Task: estimate the r2SCAN ΔSCF on r2SCAN+rVV10 geometries result for a surface Ti atom (bonded to 5 O, and to F of the adsorbate; 0.7 Å below the adsorbate-free surface's top heavy atom) beside intact adsorbed XeF2 on clean anatase TiO₂(101) surface (coverage = 0.86/nm2) (remark: its lab check passed, but had no case like this; its calibration, in a metal, may not carry over; at best metastable, as a reacted form is lower; less sure for a transition metal in a compound).
Answer: core-level Ti 2p3/2 binding energy (from the vacuum level of the adsorbate-free surface, calibrated to one measured line) 463.47 eV

Task: estimate the RPBE ΔSCF on r2SCAN+rVV10 geometries result for a surface Ti atom (bonded to 5 N, and to O of the adsorbate; 0.1 Å below the adsorbate-free surface's top heavy atom; one of 3 alike) beside intact adsorbed Si(OEt)4 on clean (100) surface of TiN (coverage = 0.86/nm2) (remark: its lab check passed, but had no case like this; its calibration, in a metal, may not carry over).
Answer: core-level Ti 2p3/2 binding energy (from the Fermi level, calibrated to one measured line) 454.87 eV